formula; space group; case; method; remark; result
Mo(110) with one threefold-site O atom per two top-layer Mo atoms (2×1 periodicity); -; "O atom (in CH3O; bonded to C, and to 3 Mo of the surface) of the adsorbed product of the step MeOH → OMe* + H* (MeOH dissociates at a bond to H), coverage 0.89 per nm²"; r2SCAN ΔSCF on r2SCAN+rVV10 geometries; "not checked against measurements; the product may have lower forms"; "core-level O 1s binding-energy shift (relative to O bonded to H and C in gaseous MeOH, after adding the adsorbate-free surface's work function) -2.07 eV; initial-state part of the O 1s shift (relative to O bonded to H and C in gaseous MeOH, after adding the adsorbate-free surface's work function) 2.45 eV; final-state (screening) part of the O 1s shift (relative to O bonded to H and C in gaseous MeOH, after adding the adsorbate-free surface's work function) -4.52 eV"
tetragonal SrTiO3; -; oxygen monovacancy, charge +2, on the O site with 2 Ti at 1.96 Å and 4 Sr at 2.76 Å, atom: O with 2 Ti at 1.93 to 2.00 Å and 4 Sr at 2.67 to 2.98 Å, 2.6 Å from the defect; HSE06 ΔSCF on r2SCAN geometries; such values missed their lab check; "O 1s core-level shift relative to the same site in the perfect crystal 0.13 eV; O 1s core-level binding energy shift relative to the average over O sites in the perfect crystal 0.12 eV"
pristine Rh(111); -; "O atom (in O2; bonded to O, and to Rh of the surface) of reacted O3 (split into O (on Rh) and O2 (on Rh)), coverage 1.01 per nm²"; RPBE ΔSCF on r2SCAN+rVV10 geometries; "not checked against measurements; other products may be lower"; core-level O 1s binding-energy shift (relative to O bonded to 2 O in gaseous O3, after adding the adsorbate-free surface's work function) -11.46 eV
a-InGaZnO (In:Ga:Zn = 4:2:3); -; "O atom (neighbours Zn at 1.90 Å (which has 4 O), Zn at 1.95 Å (4 O), In at 2.20 Å (5 O), In at 2.32 Å (6 O); 2.52 Å from the defect) at an O vacancy holding one H (charge -1; as H on metal; the missing O was bonded to 1 In, 1 Ga and 2 Zn; nearest metals In at 1.4 Å, In at 2.1 Å, In at 2.1 Å, Zn at 3.0 Å and Ga at 3.4 Å)"; HSE06 ΔSCF on r2SCAN geometries; "not checked against measurements; a learned potential made the glass; metals trap two of the electrons, and in HSE06 such forms are almost never as stable as charge +1; without the cell's charged background, about 0.2 eV higher per unit of positive charge"; O 1s chemical shift in binding energy, referenced to the average of all O sites in the defect-free film -0.69 eV
amorphous In2O3; -; hydroxyl's O at an O vacancy holding two H (charge +2); HSE06 ΔSCF on r2SCAN geometries; "a learned potential made the glass; without the cell's charged background, about 0.2 eV higher per unit of positive charge"; "O 1s core-level shift (CLS) averaged over 4 sites and referenced to the mean O binding energy in the defect-free film 2.15 eV; Eb(O 1s, lowest of 4 sites) − Eb(O 1s, defect-free film mean) 1.75 eV; Eb(O 1s, highest of 4 sites) − Eb(O 1s, defect-free film mean) 2.68 eV"
amorphous HfO2 with 6.7 OH groups/nm²; -; "O atom (in C5H9O2; bonded to C, and to Hf of the surface; one of 2 alike) of reacted tBuCOOH (split into C5H9O2 (on Hf) and H (on O)), coverage 0.84 per nm²"; r2SCAN ΔSCF on r2SCAN+rVV10 geometries; "not checked against measurements; one small patch, and a learned potential made the glass; other products may be lower"; "core-level O 1s binding-energy shift (relative to O bonded to C in gaseous tBuCOOH) -1.61 eV; initial-state part of the O 1s shift (relative to O bonded to C in gaseous tBuCOOH) 0.03 eV; final-state (screening) part of the O 1s shift (relative to O bonded to C in gaseous tBuCOOH) -1.64 eV"
alpha-quartz SiO2; P3_221, #154; silicon monovacancy, charge 0, atom: O with 2 O at 1.45 to 1.46 Å, part of the defect; r2SCAN ΔSCF; "such values missed their lab check; less sure, as charge may have moved towards the hole"; "O 1s BE shift vs. pristine crystal 2.92 eV; final-state contribution to the O 1s core-level shift relative to the perfect crystal -0.76 eV"
clean TiN(100); -; O atom (bonded to 2 H, and to Ti of the surface) of intact adsorbed H2O, coverage 0.86 per nm²; r2SCAN ΔSCF on r2SCAN+rVV10 geometries; not checked against measurements; "O 1s binding energy shift relative to O bonded to 2 H in gas-phase H2O, with the work function of the adsorbate-free surface added -2.93 eV; O 1s BE shift due to initial-state effects, relative to O with bonds to 2 H in H2O vapor, with the adsorbate-free surface's WF added 1.08 eV; screening contribution to the O 1s binding energy shift with respect to O bound to 2 H in gaseous H2O, with the work function of the adsorbate-free surface added -4.01 eV"
pristine Ir(111); -; "O atom (bonded to O, and to Ir of the surface; one of 2 alike) of intact adsorbed O2, coverage 0.98 per nm²"; r2SCAN ΔSCF on r2SCAN+rVV10 geometries; not checked against measurements; "O 1s binding energy shift relative to O bonded to 2 H in gas-phase H2O, with the work function of the adsorbate-free surface added -3.65 eV; O 1s BE shift due to initial-state effects, relative to O with bonds to 2 H in H2O vapor, with the adsorbate-free surface's WF added 2.92 eV; screening contribution to the O 1s binding energy shift with respect to O bound to 2 H in gaseous H2O, with the work function of the adsorbate-free surface added -6.57 eV"
Al2O3/SiO2/(001) Si heterostructure; -; "O atom (bonded to 2 Si at 1.61 to 1.65 Å with an angle of 138°; 3.4 Å from the defect's centre; 0.8 Å into the amorphous SiO2 from the Si/SiO2 interface at the channel's lower face) at a Si dangling bond (backed by three Si) (charge 0; spin moment 1 μB; 0.7 Å into the Si from the Si/SiO2 interface at the channel's lower face) in a stack"; HSE06 ΔSCF; "atoms' shifts narrowly missed their lab check; one small model of the interface; the mean of any spin-split line"; ΔEB(O 1s) relative to the same atom in the defect-free system -0.01 eV
amorphous oxide of Ga and Zn in the atomic ratio 1:2; -; "O atom (of a hydroxyl; neighbours Ga at 1.85 Å (which has 4 O), Zn at 1.97 Å (4 O); H at 1.010 Å; 1.01 Å from the defect) at interstitial H (charge -1; as a hydroxyl; nearest metals Zn at 2.4 Å, Ga at 2.4 Å, Zn at 2.4 Å, Zn at 2.7 Å and Zn at 2.7 Å)"; HSE06 ΔSCF on r2SCAN geometries; "a learned potential made the glass; metals trap two of the electrons, and in HSE06 such forms are almost never as stable as charge +1; without the cell's charged background, about 0.2 eV higher per unit of positive charge"; O 1s chemical shift in binding energy, referenced to the average of all O sites in the defect-free film 0.74 eV
a-HfO2 on monolayer MoS2; -; "O atom (bonded to 4 Hf at 2.09 to 2.43 Å; 2.6 Å from the defect's centre; 3.0 Å into the amorphous HfO2 from the interface) at an O dangling bond (backed by two Hf) (charge -1; 1.2 Å into the amorphous HfO2 from the interface) in a stack"; r2SCAN ΔSCF on HSE06+D3(BJ) geometries; "atoms' shifts narrowly missed their lab check; one small model of the interface"; ΔEB(O 1s) relative to the same atom in the defect-free system -0.42 eV
all-amorphous HfO2-on-SiO2 stack; -; "O atom (bonded to 4 Hf at 2.15 to 2.33 Å; 2.2 Å into the amorphous HfO2 from the interface) in a stack"; r2SCAN ΔSCF on HSE06 geometries; "atoms' shifts narrowly missed their lab check; one small model of the interface"; O 1s binding energy shift relative to the average inside the amorphous HfO2 0.00 eV
HfZrO4; Pc; interstitial N, polar orthorhombic phase, Hf and Zr in alternate (001) planes, charge -1, on the O site with 2 Zr at 2.04 to 2.16 Å and 1 Hf at 2.13 Å, atom: O with 1 N at 1.48 Å, 3 Zr at 2.22 to 2.77 Å and 2 Hf at 2.36 to 2.87 Å, part of the defect; r2SCAN ΔSCF; such values missed their lab check; "O 1s core-level binding energy shift relative to the average over O sites in the perfect crystal 0.98 eV; initial-state contribution to the O 1s core-level shift relative to the average over O sites in the perfect crystal 1.09 eV; ΔEB(O 1s) due to final-state effects (vs. site-averaged O in the pristine host) -0.11 eV"
pristine Cu(111); -; O atom (bonded to Mo) of intact adsorbed MoOCl4, coverage 1.14 per nm²; r2SCAN ΔSCF on r2SCAN+rVV10 geometries; "not checked against measurements; at best metastable, as a reacted form is lower; a charge-transfer final state, so the main line may lie higher"; "O 1s binding energy shift relative to O bonded to Mo in gas-phase MoOCl4 (work function of the adsorbate-free surface added) -3.37 eV; final-state term of ΔBE(O 1s) vs. O bonded to Mo in gas-phase MoOCl4, after adding the work function Φ of the adsorbate-free surface -2.26 eV"
non-crystalline InGaZnO4; -; "O atom (neighbours Ga at 1.89 Å (which has 4 O), Zn at 2.06 Å (4 O), Zn at 2.08 Å (3 O), In at 2.17 Å (5 O); 2.83 Å from the defect) at interstitial H (charge -1; as H on metal; nearest metals Zn at 1.6 Å, Zn at 1.7 Å, Zn at 3.0 Å, Ga at 3.1 Å and Zn at 3.2 Å)"; HSE06 ΔSCF on r2SCAN geometries; "not checked against measurements; a learned potential made the glass; usually not the lowest form at this charge; without the cell's charged background, about 0.2 eV higher per unit of positive charge"; O 1s chemical shift in binding energy, referenced to the average of all O sites in the defect-free film 0.30 eV